Simulation summary

Cu-Au-Zn compound CuAu₈Zn₂ (space group C2/m, monoclinic)
functional: r2SCAN
reflectance (450 nm): 49 %
reflectance (550 nm): 68 %
reflectance (633 nm): 85 %
reflectance (650 nm): 87 %

indium gallium chloride (InGa₂Cl₇) (space group Pna2₁, orthorhombic)
functional: r²SCAN+rVV10
bulk modulus: 14 GPa

YAuOSe (space group P4/nmm, tetragonal)
functional: r²SCAN shifted to the HSE06 gap
refractive index at 589 nm (across c): 3.24
refractive index at 589 nm (along c): 3.56

Hf-Rh-Pt-Cu compound HfRhPtCu (space group Pmmm, orthorhombic)
functional: r2SCAN
states at the Fermi level: 0.15 per eV per atom

Mg-Sn-Bi compound MgSn₂Bi (space group P2₁/m, monoclinic)
functional: r²SCAN+rVV10
volume: 27.1 Å³ per atom

calcium gold silicide (CaAu₂Si) (space group Cmcm, orthorhombic)
functional: r2SCAN
mean Bader basin volume (Ca): 14.2 Å³
mean Bader basin volume (Au): 27.0 Å³
mean Bader basin volume (Si): 15.1 Å³

Ca-Pt-Al-Sn compound Ca₃PtAl₃Sn₂ (space group P6̄2m, hexagonal)
functional: r2SCAN
interband ε2 (0.5 eV): 8.8
interband ε2 (0.75 eV): 7.0
interband ε2 (1 eV): 15
interband ε2 (1.25 eV): 31
interband ε2 (1.5 eV): 31
interband ε2 (2 eV): 26

HgGa₂Po₄ (space group I4̄, tetragonal)
functional: r²SCAN+rVV10
electron density of states mass: 0.025 m_e
effective density of conduction states at 300 K: 1e+17 per cm³
distance to the next conduction band: 1.13 eV
hole mass: 0.36 m_e
hole density of states mass: 0.75 m_e
effective density of valence states at 300 K: 1.6e+19 per cm³